Simulation summary

When Ti at the Si position paired with H in an interstitial position in 4H-SiC (4H polytype, charge 0, spin 1/2, on the quasi-cubic site of Si, about Cs symmetry, nucleus: C with 3 Si at 1.83 to 1.85 Å and 1 Ti at 1.98 Å, 1.98 Å from the atom with the most spin, mean of 2 alike) is calculated with HSE06 hybrid DFT (remark: this charge is never the stable one), the carbon-13 contact hyperfine coupling is -8.66 MHz, the dipolar part of the ¹³C hyperfine interaction, (A∥ − A_iso)/2 is -0.70 MHz, the Voronoi atomic spin population ρ is -0.001 electrons, the s-orbital spin population in the atom's PAW sphere is -0.002 electrons and the PAW-sphere p spin population of the atom is -0.009 electrons.